Calculated properties

Compound, Case, Functional, Remark, Result
"Co(CO)4_ad → Co(CO)3_ad + CO_ad on H-precovered CoSi2(111) (Si-term., 8.1 H_ad/nm²)", 1.12 nm² cell, RPBE//rev-vdW-DF2, the layer has a lower arrangement that the search missed, "barrier height from the adsorbed reactant to the transition state 0.51 eV; apparent activation barrier, referenced to the gas-phase reactant 0.00 eV"
the reaction AlH3(N(CH3)3)* → AlH2(N(CH3)3)* + H* on Al-terminated Al3Ta(110) precovered with 7.2 CH3 per nm², 1.4 nm² cell, rev-vdW-DF2, "this method missed its lab check on clean surfaces' barriers; an adsorbed state may be short-lived; the layer has a lower arrangement that the search missed; only an estimate, as no saddle converged", barrier height from the adsorbed reactant to the transition state 0.10 eV